Computed values

Calculations on CsI3InNa [P2_1/m, #11] with r2SCAN+rVV10 yield a band centre from the valence band top (filled shells, I 5p) of -1.96 eV. With r2SCAN+rVV10, we obtain for AsInSeZn [R3m, #160] a band centre from the valence band top (filled shells, As 4s) of -10.55 eV, an electrons per atom (filled shells, As 4p) of 4.0, a band centre from the valence band top (filled shells, As 4p) of -2.45 eV, an electrons per atom (filled shells, Se 4p) of 5.0 and a band centre from the valence band top (filled shells, Se 4p) of -3.18 eV.